Crystal; Case; Functional; Remark; Polycrystalline bulk modulus in the Hill approximation [GPa]; Shear modulus (Voigt–Reuss–Hill average) [GPa]
tetragonal polymorph of Hf₀.₅Zr₀.₅O₂ (P42/nmc) with 12.5% of its cation sites taken by Sc and 6.25% by Mo; stress-free, one quasi-random Hf13Zr13Sc4Mo2O64 cell; r2SCAN+rVV10; not checked against measurements; 191; 60